α-aluminum(III) oxide, Zn_Al-V_O, spin-1/2 center with charge +2 and roughly C1 symmetry / HSE06 / total spin population on the Al atoms -0.01 electrons / total spin population on the O atoms 0.90 electrons / total spin population on the Zn atoms 0.12 electrons
amorphous InZnO_x (In/Zn = 2/1), In atom (bonded to 6 O; 3.67 Å from the defect) at an O vacancy with one H 3.3 Å away (charge -1; as H on metal; the missing O was bonded to 3 In and 1 Zn; the metals nearest to the vacant site are In at 1.8 Å, In at 1.9 Å, In at 2.0 Å, In at 3.4 Å and In at 3.5 Å) / HSE06 on r²SCAN geometries (remark: such values missed their lab check, which had only other elements; a learned potential made the glass; metals trap two of the electrons, and in HSE06 such forms are almost never as stable as charge +1) / quadrupole coupling constant C_Q of ¹¹⁵In -322 MHz
Ge on Si's site near the interface of SiO2 on Si0.75Ge0.25(001) strained to Si, 5.5 Å deep in the a-SiO2 layer measured from interface 2, bonded to 4 O / r2SCAN (remark: one site in one model; shallow levels aren't counted) / equilibrium defect charge state across the full band gap of Si0.75Ge0.25 0.00 e
hydroxylated α-cristobalite SiO2(101) (single silanols, 4.9 OH/nm²), band of the Si-O stretch of OH bonded to Si (mixed with the motion of the slab's own bonds; one mode per cell) at the reacting site after the step O-HfCl3* + H2 → O-HfHCl2* + HCl (earlier: HfCl4 binds at O-H and loses Cl as HCl), 1.6 nm² per periodic cell / HSE06-D3(BJ) (remark: such values missed their lab check in r2SCAN+rVV10; the product may have lower forms) / harmonic vibrational frequency 938 cm-1
CO-precovered (3.0 nm⁻²), Si-terminated Mo3Si(110) with adsorbed SiH2I, slab cell with a surface area of 1.35 nm² / rev-vdW-DF2 (remark: an adsorbed state may be short-lived) / closest Si(ads)–Mo(surf) contact 2.49 angstrom / minimum Si-Si bond length between adsorbate and surface 2.65 angstrom / closest H(ads)–Mo(surf) contact 1.85 angstrom / closest I(ads)–Si(surf) contact 2.87 angstrom / longest silicon-hydrogen bond length in the adsorbate 1.68 angstrom / Si–I bond distance in the adsorbate 2.71 angstrom
threefold-coordinated In atom (two P neighbors, one O neighbor, one dangling bond) near the Al2O3/In-terminated InP(001) interface, 0.5 Å into the InP from interface 1, the upper cation-terminated (001) face of InP against Al2O3, total charge +1, reaction: In-H → bare In + H in a nearby bond / HSE06 (remark: one path at one site in one model; the bonds that change differ from those named; not checked against measurements) / transition-state energy relative to the neutral passivated site and a hole at the InP valence-band maximum 0.49 eV / relative energy of the final state, referenced to the neutral passivated site and an InP VBM hole -0.25 eV
the reaction HCOOH* → COOH* + H* on Ir(111) precovered with 1.9 (Cp) per nm², 1.61 nm² cell / RPBE//rev-vdW-DF2 (remark: the layer has a lower arrangement that the search missed; the reactant is unbound in this method, so this means little) / activation energy (E_a) relative to the adsorbed reactant state 0.32 eV
amorphous 1:3:2 indium-gallium-zinc oxide, O atom (bonded to 2 In and 1 Zn; 3.80 Å from the defect) at an O vacancy (charge 0; the missing O was bonded to 2 In and 2 Zn; nearest metals Zn at 1.4 Å, In at 1.8 Å, Zn at 2.3 Å, In at 3.1 Å and Zn at 3.2 Å) / r2SCAN (remark: not checked against measurements; a learned potential made the glass; with the core hole its sign may differ) / ΔE_B(O 1s, initial state) with respect to the pristine-film O average -0.07 eV / O 1s binding energy shift without final-state effects, relative to the same atom in the absence of the defect 0.27 eV
ordered Hf0.5Zr0.5O2 in Pc, no. 7, N_O-Y_Hf, polar orthorhombic phase, Hf and Zr in alternate (001) planes, charge 0, at a 3-fold site of O, C1 symmetry, atom: the defect's N, with 1 O, 2 Zr, 1 Y and 1 Hf as neighbours / r2SCAN / largest principal self-force constant with all other atoms frozen 25.3 eV/Å² / second-largest eigenvalue of the single-atom Hessian (all other atoms frozen) 13.2 eV/Å² / on-site force constant along the softest direction (all other atoms fixed) 8.97 eV/Å²
nickel disilicide in Fm-3m, no. 225, vacancy-mediated migration of copper, Si-substitutional, in a pair with V_Si, rich limits at Δμ_i = 0 or zero vacancy formation energy, whichever is reached first, without other compounds / RPBE on r²SCAN geometries (remark: the same calculation in r2SCAN missed its lab check; diffusion in real samples may be far faster) / activation energy of diffusion with equilibrium vacancies, Ni-rich 1.63 eV / activation energy of diffusion with equilibrium vacancies, Si-rich 2.10 eV
copper monoiodide in F-43m, no. 216, fully relaxed (111)[-1-12] shear deformation / PBEsol / true shear stress at a shear strain of 1.4% 0.18 GPa / true shear stress at a shear strain of 3.5% 0.44 GPa / true shear stress at a shear strain of 7% 0.93 GPa / true shear stress at a shear strain of 10.5% 1.44 GPa / true shear stress at a shear strain of 14% 2.00 GPa / true shear stress at a shear strain of 17.5% 2.58 GPa
amorphous 1:4:1 indium-gallium-zinc oxide, In atom (neighbours O at 2.10, 2.15, 2.21 and 2.58 Å; nearest metal Ga at 2.98 Å; 3.49 Å from the defect) with the most spin in its sphere at an O vacancy holding one H (charge 0; as H on metal; the missing O was bonded to 3 Ga and 1 Zn; nearest metals Ga at 1.7 Å, Ga at 1.9 Å, Ga at 2.5 Å, Zn at 2.7 Å and Ga at 3.6 Å) / r2SCAN (remark: a learned potential made the glass; it may ionize in a larger cell; this form is never the stable one in HSE06) / s-projected atomic spin population (PAW sphere) 0.189 electrons / p-projected spin density integrated over the atomic PAW sphere 0.059 electrons / d contribution to the atomic spin moment inside the PAW sphere 0.005 electrons
hydroxylated hexagonal La2O3(0001), with 10.0 OH per nm², etch step *La + *OH + HF(g) → *La-F + H2O(g) (HF turning OH into H2O), A_cell = 1.20 nm² / RPBE//r²SCAN+rVV10 (remark: not checked against measurements; the surface has many forms, and lower ones may exist; the surface is metastable, as it has a lower form) / initial-state adsorption energy E_ad (negative for binding) -0.75 eV / energy of the separated products relative to the separated reactants -0.83 eV / rxn energy (sep. reactants → sep. products, best site found) -0.99 eV / energy change on forming the adsorbed products from the separated reactants -0.93 eV
zirconium(IV) oxide in P42/nmc, no. 137, (001) cleavage, tetragonal polymorph, symmetric O termination at a 0.56 Å interlayer cut, reconstructed surface cell 3.60 × 7.20 Å / PBEsol on rescaled r²SCAN geometries (remark: not checked against measurements) / ideal work of separation to form two relaxed surfaces in the most favorable configuration found with r2SCAN 2.65 J/m^2
5-atom tin cluster supported on β-Si3N4(10-10) bearing 4.5 NH2 and 4.5 NH per square nanometre, lowest-energy isomer identified, without surface reaction / r²SCAN+rVV10 (remark: this method missed its lab check; may include a change of the surface itself) / energy gain per atom on clustering of isolated adatoms (positive if clustering is favorable) 1.36 eV / reaction energy for cluster(N) → cluster(N−1) + isolated adatom, all adsorbed 2.00 eV
wurtzite AlN in P63mc, W on Al's site, charge -1, spin 2, about Cs symmetry, nucleus: N with 3 Al at 1.84 to 1.85 Å and 1 W at 2.03 Å, 2.03 Å from the atom with the most spin / PBEsol on HSE06 geometries (remark: sensitive to the k-mesh) / a_iso(¹⁴N) 0.24 MHz / ¹⁴N dipolar HFCC A_dip (A∥ = A_iso + 2A_dip) -0.98 MHz / ¹⁴N NQCC 0.62 MHz / local spin population from Voronoi analysis 0.182 electrons
Ta4N3 in I4/mmm, no. 139, Ag_Ta defect, NaCl-type lattice with ordered vacancies, most favourable of the nonequivalent sites / PBEsol on r²SCAN geometries (remark: not checked against measurements) / defect formation energy of dissolved Ag, chemical potentials fixed by bulk Ag and bulk Ta 3.11 eV
insertion SiHCl3(g) + GeH2(g) → GeH2ClSiHCl2(g) / ωB97M-V//ωB97X-D3(BJ) / ΔH of reaction at 298 K -134.3 kJ mol⁻¹ / Gibbs free energy of the products relative to the reactants at 100 °C and 1 bar -81.5 kJ mol⁻¹ / Gibbs free energy of the products relative to the reactants at 200 °C and 1 bar -66.6 kJ mol⁻¹ / Gibbs free energy of the products relative to the reactants at 300 °C and 1 bar -51.7 kJ mol⁻¹ / Gibbs free energy of the products relative to the reactants at 400 °C and 1 bar -36.8 kJ mol⁻¹
amorphous InGaO_x (In/Ga = 2/1), O atom (bonded to 3 In; 3.27 Å from the defect) at an O vacancy (charge +2; the missing O was bonded to 3 In and 1 Ga; nearest metals In at 2.4 Å, Ga at 2.5 Å, In at 2.5 Å, In at 2.6 Å and Ga at 3.3 Å) / LAK on r²SCAN geometries (remark: such values missed their lab check; a learned potential made the glass; includes a lasting rearrangement of the glass) / ¹⁷O C_Q 3.57 MHz
one Al atom on a perfect, vacancy-free 1T-PtS2 ML sheet (freestanding) / r²SCAN+rVV10 (remark: this method missed its lab check; at its deepest site the atom has taken the place of one Pt, which it pushed off) / E_bind at the most favourable binding site, free-atom reference, positive when bound 4.61 eV / E_f at the lowest-energy site (μ_Al = bulk Al) -0.87 eV
AlAs8Ga7 in F-43m, Bi substituting for Al, ordered phase of the alloy / r2SCAN / distance between Bi and its nearest neighbor As in the 0 charge state 2.76 angstrom / Bi off-site displacement, q = 0 0.25 angstrom
Si3N4 on the polar planes of GaN, N atom (bonded to 4 Ga at 1.91 to 2.00 Å; 2.4 Å from the defect's centre; 3.2 Å into the GaN from the interface at the N face (000-1) of GaN) at interstitial H (charge -1; 4.6 Å into the GaN from the interface at the N face (000-1) of GaN) in a stack / r²SCAN ΔSCF on HSE06 geometries (remark: atoms' shifts narrowly missed their lab check; one small model of the interface) / ΔBE(N 1s) vs. the interior average of defect-free GaN -0.70 eV
the gas-phase dissociation BCl2(iPr-amd) → BCl(iPr-amd) + Cl, iPr-amd: N,N'-diisopropylacetamidinato / B2GP-PLYP-D3(BJ)//ωB97X-D3(BJ) (remark: not checked against measurements) / bond strength (BDE, 0 K) 4.45 eV
CH3CH(CH2)NCHCH on the Ni/Si-terminated NiSi(010) surface (b < a < c setting) / rev-vdW-DF2 / Bader charge on the adsorbate (net) -1.94 e / adsorbate-induced work function change, one adsorbate per 1.16 nm² -0.82 eV / maximum harmonic vibrational wavenumber of the adsorbate 3045 cm-1
AlP:Si (F-43m, N_Si = 7.6×10²⁰ cm⁻³, 3.12% of P sites), ordered neutral dopants, r2SCAN lattice parameters of the pristine host, site symmetry -43m, spin-orbit coupling neglected / HSE06 on r²SCAN geometries (remark: not checked against measurements) / theoretical bandgap of the undoped material 2.285 eV
clean Si0.5Ge0.5(100)-p(2×2) with buckled dimers, F atom (in F5W; bonded to W; F-W 1.86 Å) of reacted WF6 (split into F5W (on Ge and Si) and F (on Si)), surface coverage 0.82 nm⁻² / r²SCAN ΔSCF on r²SCAN+rVV10 geometries (remark: its lab check passed, but had no case like this; one random arrangement of the alloy; other products may be lower; less sure, as electrons probably drifted into a level that the hole pulls down) / F 1s binding energy (referenced to the vacuum level of the adsorbate-free surface, calibrated to one measured line) 689.51 eV
Sn on Zn's site with added H near the interface of amorphous Al2O3 on ZnO(11-20), 2.3 Å from interface 1 on the ZnO side / HISS (remark: one site in one model; shallow levels aren't counted) / lowest-energy charge state with the Fermi level at the ZnO valence band edge 3 e / stable defect charge state at E_F = E_C of ZnO 1 e
adsorbate cyclo[CH2CH2CH2CH2CH2CH2] on a RuAl(110) slab with Al and Ru both in the terminating layer / rev-vdW-DF2 (remark: this method missed its lab check on binding energies) / harmonic Gibbs free energy of adsorption at 10 Pa and 200 °C 0.35 eV / harmonic Gibbs free energy of adsorption at 10 Pa and 300 °C 0.59 eV / harmonic Gibbs free energy of adsorption at 10 Pa and 400 °C 0.82 eV
hafnium(IV) oxide in Pca21, no. 29, C_O defect, charge +3, at a 4-fold site of O, C1 symmetry, local vibrational mode: the 2nd highest of 2, an asymmetric O-C-O stretch / PBEsol at r²SCAN's lattice (remark: its lab check passed, but had no case like this) / harmonic frequency 994 cm-1
a-InGaZnO4 model prepared by cooling at 3 K/ps, O atom (bonded to 1 In, 1 Ga and 1 Zn; 3.25 Å from the defect) at an O vacancy (charge +2; the missing O was bonded to 1 In, 1 Ga and 1 Zn; nearest metals In at 2.1 Å, Ga at 2.4 Å, Zn at 2.7 Å, Ga at 3.6 Å and Ga at 3.7 Å) / LAK on r²SCAN geometries (remark: such values missed their lab check; a learned potential made the glass; includes a lasting rearrangement of the glass) / ¹⁷O C_Q -4.77 MHz
the reaction Al(CH3CH(CH2)CH3)F2* → AlF2* + CH3CH(CH2)CH3* on Al-terminated D023-ZrAl3(110) / harmonic transition-state theory on r²SCAN+rVV10//rev-vdW-DF2 (remark: the same calculation in rev-vdW-DF2 missed its lab check on barriers) / log10 of the forward rate constant in s⁻¹ at 200 °C 6.6 / log10 of the forward rate constant in s⁻¹ at 300 °C 7.7 / log10 of the forward rate constant in s⁻¹ at 400 °C 8.5 / log₁₀(k_−1/s⁻¹), reverse step, per site with θ = 1 for each reacting adsorbate, T = 300 °C 11.9 / log₁₀ of the surface reaction probability per collision from the gas phase at 300 °C 0.0
gas-phase dissociation NiCl2(tmeda)⁻ (rearranged) → NiCl2⁻ + tmeda, tmeda: tetramethylethylenediamine / ωB97M-V//ωB97X-D3(BJ) (remark: not checked against measurements) / D(0 K) 0.46 eV